Calculated properties

TASK run on V_O near the a-Al2O3/a-InGa3Zn2O8 interface, 4.9 Å into the amorphous InGa3Zn2O8 from interface 1 (remark: one site in one model; a metastable level in HSE06; the glass itself may hold the carrier; the same calculation in HSE06 missed its lab check) finished: transition level above valence band of amorphous InGa3Zn2O8 (+1/0) = 1.96 eV
TASK run on V_O near the a-HfO2/a-InGa3Zn2O8 interface, 4.4 Å into the amorphous HfO2 from interface 1, at a site bonded to 3 Hf (remark: one site in one model; one charge is only metastable; the glass itself may hold the carrier; the same calculation in HSE06 missed its lab check) finished: transition level above valence band of amorphous InGa3Zn2O8 (+1/0) = 3.67 eV